Calculated properties

La2Au4Ga3Sn (P-4m2); r²SCAN; closest Au–Ga contact distance 2.51 angstrom; closest Au–Sn contact distance 2.72 angstrom; closest La–Ga contact distance 3.40 angstrom
VPd8In2 (C2/m); r²SCAN; closest V–Pd contact distance 2.68 angstrom; closest Pd–In contact distance 2.69 angstrom; first-neighbor distance r(Pd–Pd) 2.71 angstrom
potassium silver zirconium sulfide K₂Ag₂ZrS₄ (C222, No. 21); r2SCAN+rVV10; closest Zr–S contact distance 2.43 angstrom; closest Ag–S contact distance 2.57 angstrom; closest K–S contact distance 3.40 angstrom
Sr3CaIr2O9 (P21/c); r²SCAN; closest Ir–O contact distance 1.91 angstrom; closest Ca–O contact distance 2.23 angstrom; closest Sr–O contact distance 2.50 angstrom
titanium tantalum phosphide Ti₅Ta₅P₆ (Amm2, No. 38); r²SCAN; closest Ti–P contact distance 2.48 angstrom; closest Ta–P contact distance 2.50 angstrom; first-neighbor distance r(Ti–Ti) 2.53 angstrom
SrCa2Cu6 (P6/mmm); r²SCAN; first-neighbor distance r(Cu–Cu) 2.38 angstrom; closest Ca–Cu contact distance 3.13 angstrom; closest Sr–Cu contact distance 3.15 angstrom
Ba-Sr-Ca-Ag compound BaSrCaAg (P4mm, No. 99); r²SCAN; closest Ca–Ag contact distance 3.21 angstrom; closest Ba–Ag contact distance 3.55 angstrom; first-neighbor distance r(Sr–Sr) 4.00 angstrom
barium yttrium uranium sulfide Ba₂YUS₆ (P2₁/c, No. 14); r2SCAN+rVV10; closest U–S contact distance 2.60 angstrom; closest Y–S contact distance 2.69 angstrom; closest Ba–S contact distance 3.15 angstrom
LaPuCl6 (P-6); r2SCAN+U; closest Pu–Cl contact distance 2.92 angstrom; closest La–Cl contact distance 2.95 angstrom
rubidium indium sulfide Rb₅InS₄ (P2₁/m, No. 11); r2SCAN+rVV10; closest In–S contact distance 2.49 angstrom; closest Rb–S contact distance 3.12 angstrom
zirconium titanium carbide ZrTiC₂ (R-3m, No. 166); r²SCAN; closest Ti–C contact distance 2.22 angstrom; closest Zr–C contact distance 2.31 angstrom
Sc-Ir-Cu compound Sc₃IrCu (Cmcm, No. 63); r²SCAN; closest Sc–Ir contact distance 2.74 angstrom; closest Sc–Cu contact distance 2.77 angstrom
manganese scandium gallium sulfide MnScGaS₄ (Pnma, No. 62); r²SCAN; closest Ga–S contact distance 2.23 angstrom; closest Mn–S contact distance 2.53 angstrom; closest Sc–S contact distance 2.55 angstrom
thallium indium uranium telluride Tl₂InUTe₄ (P2/m, No. 10); r2SCAN+rVV10; closest In–Te contact distance 3.03 angstrom; closest U–Te contact distance 3.09 angstrom; closest Tl–Te contact distance 3.39 angstrom
Y-Ir-Ag-Al compound Y₂IrAgAl₄ (Amm2, No. 38); r²SCAN; closest Ir–Al contact distance 2.56 angstrom; closest Ag–Al contact distance 2.63 angstrom; closest Y–Ir contact distance 2.90 angstrom; closest Y–Ag contact distance 2.94 angstrom
rubidium silver lead fluoride RbAg₂Pb₂F₇ (Immm, No. 71); r²SCAN; closest Pb–F contact distance 2.28 angstrom; closest Ag–F contact distance 2.29 angstrom; closest Rb–F contact distance 2.94 angstrom